We ran TPSS on titanium digermanide (Pnma) and found that its N(E) within ~0.4 eV of EF is 0.363 states/eV per atom.
When Hg at the Ag position (Hg(Ag)) in Ag1 C2 N2 Na1 (R-3m) (1 in 4) is calculated with PBE0-1/3 (remark: doubtful: the k-mesh, or the interpolation on it, may be too coarse), the calculated widest gap in the density of states around EF is 3.217 eV, the total magnetization of the cell is 0.000 μB and the largest single-site spin moment (m_max) is 0.000 μB.
When a neutral Mg monovacancy (V(Mg)) in Mg1 N1 Sc3 (Pm-3m) (35-atom cell) is calculated with HISS, the N(E) within ~0.4 eV of EF is 0.504 states/eV per atom.
When ordered CuGa0.5Al0.5SSe (C2) is calculated with DFT-r2SCAN, the lattice parameter a is 7.704 Å, the b lattice parameter is 10.79 Å, the cell length c is 5.437 Å and the lattice angle β of the conventional cell is 134.9 °.
When a (11-20) film of Ag2 La1 Zn1 (about 11 Å thick (on the ordered crystal's own axes)) is calculated with DFT-PBEsol, the vacuum work function is 3.71 eV.
We ran DFT-r2SCAN on Sc substituting for V in D022 VAl3 (I4/mmm) (1 in 9) and found that its energy of substitution is 0.39 eV.
We ran DFT-PBEsol on a neutral Ni interstitial in SrMg11Ni (P-1) (26-atom cell, from the pure elements) and found that its defect formation enthalpy ΔHf is 0.10 eV.
When Ag at the Au position (Ag(Au)) in Au1 Pd2 Pt1 (C2/m) (1 in 9) is calculated with r2SCAN+SOC, the N(E) within ~0.4 eV of EF is 1.137 states/eV per atom.
We ran OFR2 on Pt at the Ni position (Pt(Ni)) in Co1 Hf1 Ni1 Si3 (R3m) (1 in 4) (remark: doubtful: it includes the strain energy of another functional's geometry) and found that its energy of substitution is -0.43 eV.
When Ni1 Ru4 Si5(100) surface (C2/m) (5.9 Å film) is calculated with DFT-HSE06, the calculated VBM–CBM gap is 0.00 eV.
When Al2 Au3 Ni1 Zr2 (P3m1) is calculated with DFT-HSE06, the N(E) within ~0.4 eV of EF is 0.345 states/eV per atom, the isotropic shear modulus μ (Hill approximation) is 64.91 GPa, the E_VRH is 170.3 GPa, the C11 is 237.9 GPa, the C12 is 115.9 GPa and the C13 is 92.64 GPa.
We ran HSEsol on Sc6AsS5 (C2/m) and found that its N(E) within ~0.4 eV of EF is 0.390 states/eV per atom.
When ordered MgS0.5Te0.5(11-20) surface (R3m) (10.6 Å film) is calculated with DFT-PBEsol, the ionization potential (IP) is 5.57 eV.
We ran r2SCAN+SOC on F at the N position (F(N)) (next to 3 Mo and 2 Zr) in Mo1 N2 Zr1 (P-6m2) (1 in 16) and found that its energy of substitution is -2.68 eV.
We ran DFT-r2SCAN on CaMgTi4O8 (Amm2) and found that its isotropic shear modulus μ (Hill approximation) is 87.47 GPa, its E_VRH is 229.4 GPa, its enthalpy of mixing ΔH_mix from the Cmcm end members CaTi2O4 and MgTi2O4 is 11.19 meV per atom, its VRH Poisson's ratio is 0.311, its vL (polycrystal) is 8.465 km s⁻¹ and its vt (polycrystal) is 4.433 km s⁻¹.
We ran DFT-PBEsol on a neutral Ti monovacancy (V(Ti)) in Ni3 Si4 Ti1 (Pm) (32-atom cell, from the pure elements) and found that its defect formation enthalpy ΔHf is 2.26 eV.